Simulation summary

formula; space group; system; method; density of states within about 0.4 eV of the Fermi energy [states/eV per atom]
GST124; R3̄m, #166; V_Ge⁰, periodic cell with 28 atoms; SCAN; 0.425